Simulation summary

Hf1 O4 Zr1 [No. 115], +1.6% (001) biaxial strain
functional: PBE
remark: doubtful
lowest optical phonon frequency at Γ (imaginary shown as negative): -52.56 cm^-1

Ag1 Cu3 Ni2 Sn2 [No. 6]
functional: SevenNet-l3i5 (machine-learned potential)
lowest optical phonon frequency at Γ (imaginary shown as negative): 45.98 cm^-1